{"formula": "K5H4Cl", "sg": "Immm", "case": "on the lattice of Rb5H4Cl", "xc": "HSE06", "lowest optical phonon at the zone centre (negative if imaginary) [cm⁻¹]": 25.12}
{"formula": "WPd3", "sg": "I4/mmm", "case": "at 10 GPa", "xc": "PET-OMat-S (machine-learned potential)", "lowest optical phonon at the zone centre (negative if imaginary) [cm⁻¹]": 130.2}